1. Sn2ZnO3 in Cmm2, no. 35, at a pressure of 3 GPa: r²SCAN+D3(BJ) volume 15.6 Å³ per atom
2. InGaO3 in Cm, no. 8, +3% biaxial strain in (100), no Poisson relaxation: DFT (PBE) mean distance to the nearest neighbour 2.011 Å, shortest distance from Ga to its first shell of neighbours 1.931 Å, longest distance from Ga to its first shell of neighbours 2.204 Å
3. In6As5N in P31m: PET-OMat-S+D3(BJ) (machine-learned potential) (remark: without LO-TO splitting) top optical phonon 468 cm⁻¹
4. HfZrGe2O8 in I-4: DFT (PBE) (remark: doubtful) hole mass (harmonic mean over directions) 1.484 m_e
5. Fe2IrPtNi4 in Pmm2, no. 25: optB88-vdW density of states within about 0.2 eV of the Fermi level 1.012 states/eV per atom, spin polarisation near the Fermi level -21.19 %, largest spin moment on one atom 2.917 μB
6. SrAl2TiO6 in P4/mmm, no. 123: DFT (PBE) hole mass (harmonic mean over directions) 0.627 m_e
7. Bi2RuFeO6 in R3: DFT (PBEsol) (remark: not the ground state) density of states within about 0.2 eV of the Fermi level 0.641 states/eV per atom, spin polarisation near the Fermi level 27.76 %, largest spin moment on one atom 3.370 μB
8. WMoS4, sheet, +2% uniaxial strain in its plane, at right angles to a shortest lattice vector: DFT (r2SCAN) electron affinity 4.35 eV